Simulation summary

tetragonal NaBi (P4/mmm), Zr substituting for Na (Zr_Na), sublattice concentration 1/16
functional: DFT-LDA
N(E) within ~0.4 eV of E_F: 0.397 states/eV per atom

cubic MnFeNi6 (Fm-3m), Co substituting for Ni (Co_Ni), sublattice concentration 1/24
functional: DFT (PBEsol)
N(E) within ~0.4 eV of E_F: 0.877 states/eV per atom
spin polarisation in the vicinity of the Fermi level: -21.03 %
total magnetization of the cell: 39.8 μ_B
largest local spin magnetic moment μ_spin: 3.055 μ_B

rhombohedral HfZrCN (R3m), Bi substituting for Zr (Bi_Zr), doped with 25% bismuth
functional: revPBE
N(E) within ~0.4 eV of E_F: 0.206 states/eV per atom

A15 triniobium aluminide, Sn substituting for Al (Sn_Al), sublattice concentration 1/8
functional: r2SCAN meta-GGA
N(E) within ~0.4 eV of E_F: 1.177 states/eV per atom

cubic LiMg2Pt (Fm-3m), neutral vacancy on the Pt sublattice (V_Pt), 32-atom simulation cell
functional: r2SCAN meta-GGA
N(E) within ~0.4 eV of E_F: 0.337 states/eV per atom

trigonal Co2NiSi6 (P-3m1), Mn substituting for Co (Mn_Co), doped with 25% manganese
functional: r2SCAN meta-GGA
N(E) within ~0.4 eV of E_F: 0.246 states/eV per atom
spin polarisation in the vicinity of the Fermi level: -8.81 %
largest local spin magnetic moment μ_spin: 1.930 μ_B

C15 NbCr2 (Fd-3m), Mo substituting for Cr (Mo_Cr), sublattice concentration 1/16
functional: r2SCAN meta-GGA
remark: doubtful
N(E) within ~0.4 eV of E_F: 0.933 states/eV per atom

triclinic MoReS4 (P-1)
functional: WC
N(E) within ~0.4 eV of E_F: 0.414 states/eV per atom

orthorhombic CrB (chromium monoboride) (Cmcm)
functional: DFT (PBE)
N(E) within ~0.4 eV of E_F: 0.669 states/eV per atom

rhombohedral SnGe9 (R3m), In substituting for Sn (In_Sn), sublattice concentration 1/4
functional: GFN1-xTB (tight binding)
N(E) within ~0.4 eV of E_F: 0.101 states/eV per atom

Pt2SSe2Te (Pm), Bi substituting for Se (site 1 of 2), 12.5% Bi
functional: PBE+D3(BJ)
N(E) within ~0.4 eV of E_F: 0.279 states/eV per atom

hexagonal CaHgP (P-62m)
functional: revPBE+D3(BJ)
N(E) within ~0.4 eV of E_F: 0.388 states/eV per atom

tetragonal RuPd2NiGe2 (P-4m2), neutral vacancy on the Ni sublattice (V_Ni), 24-atom simulation cell
functional: DFT-LDA
N(E) within ~0.4 eV of E_F: 0.534 states/eV per atom

orthorhombic PdNiSi2 (Pmm2), C substituting for Si (C_Si) (next to 2 Ni, 4 Pd and 4 Si), doped with 12.5% carbon
functional: r2SCAN meta-GGA
N(E) within ~0.4 eV of E_F: 0.301 states/eV per atom

beta-diniobium nitride (P-31m), Ta substituting for Nb (Ta_Nb), doped with 16.7% tantalum
functional: PW91
N(E) within ~0.4 eV of E_F: 0.409 states/eV per atom

trigonal AgInS2 (silver indium sulfide) (P3m1), Ti substituting for In (Ti_In), sublattice concentration 1/9
functional: DFT (PBEsol)
N(E) within ~0.4 eV of E_F: 0.251 states/eV per atom
spin polarisation in the vicinity of the Fermi level: 8.54 %
total magnetization of the cell: 0.373 μ_B
largest local spin magnetic moment μ_spin: 0.189 μ_B

In3PSb2 (P3m1), Sn substituting for In (next to 4 Sb), 1 in 12
functional: r2SCAN meta-GGA
N(E) within ~0.4 eV of E_F: 0.120 states/eV per atom

trigonal Pt3SSe3Te2 (P3m1), neutral antisite Se on the Te sublattice (Se_Te) (site 2 of 2), 36-atom simulation cell
functional: PBE+D3(BJ)
N(E) within ~0.4 eV of E_F: 0.303 states/eV per atom

Li4Mg8GaAg3 (Pm-3m)
functional: revTPSS
N(E) within ~0.4 eV of E_F: 0.317 states/eV per atom
ΔH_mix relative to LiMg2Ag (Fm-3m) and LiMg2Ga (Fm-3m): -10.82 meV per atom

Li2GaPTe (P4/mmm), Sn substituting for P, 1 in 5
functional: DFT (PBEsol)
remark: doubtful
N(E) within ~0.4 eV of E_F: 0.262 states/eV per atom

rhombohedral molybdenum diboride, neutral interstitial O atom (O_i), 24-atom simulation cell
functional: DFT (PBE)
N(E) within ~0.4 eV of E_F: 0.226 states/eV per atom

monoclinic Hf2Mo2SeTe7 (Pm)
functional: rev-vdW-DF2
N(E) within ~0.4 eV of E_F: 0.360 states/eV per atom

trigonal TaMoSSe3 (P3m1)
functional: DFT (PBEsol)
N(E) within ~0.4 eV of E_F: 0.358 states/eV per atom

hexagonal BaAlSi (P-6m2), Ca substituting for Ba (Ca_Ba), sublattice concentration 1/8
functional: optB88-vdW
N(E) within ~0.4 eV of E_F: 0.487 states/eV per atom

orthorhombic InBAl2Sb4 (Pmm2), neutral antisite Sb on the Al sublattice (Sb_Al), 32-atom simulation cell
functional: DFT (PBEsol)
N(E) within ~0.4 eV of E_F: 0.156 states/eV per atom

hcp Co (P63/mmc), Au substituting for Co, 4.17% Au
functional: DFT (PBEsol)
N(E) within ~0.4 eV of E_F: 0.964 states/eV per atom
spin polarisation in the vicinity of the Fermi level: -51.93 %
total magnetization of the cell: 36.41 μ_B
largest local spin magnetic moment μ_spin: 1.601 μ_B

CoAg3Al6 (P3m1)
functional: LAK
N(E) within ~0.4 eV of E_F: 0.216 states/eV per atom

monoclinic W3MoSi8 (P2/m), neutral vacancy on the Si sublattice (V_Si) (site 1 of 4), 24-atom simulation cell
functional: DFT (PBEsol)
N(E) within ~0.4 eV of E_F: 0.367 states/eV per atom

cubic In3GaN4 (Pm-3m)
functional: r2SCAN+D4
remark: doubtful
N(E) within ~0.4 eV of E_F: 0.056 states/eV per atom

gamma-CuTi-type TiAg, Li substituting for Ag (Li_Ag), sublattice concentration 1/16
functional: DFT (PBEsol)
N(E) within ~0.4 eV of E_F: 0.568 states/eV per atom

cubic ThAl2 (Fd-3m), Zn substituting for Al (Zn_Al), sublattice concentration 1/16
functional: DFT-LDA
N(E) within ~0.4 eV of E_F: 0.853 states/eV per atom

rhombohedral Bi2RuFeO6 (R3), Pb substituting for Fe (Pb_Fe), sublattice concentration 1/4
functional: DFT (PBEsol)
remark: not the ground state
N(E) within ~0.4 eV of E_F: 0.584 states/eV per atom
spin polarisation in the vicinity of the Fermi level: 6.56 %
total magnetization of the cell: 9.832 μ_B
largest local spin magnetic moment μ_spin: 3.368 μ_B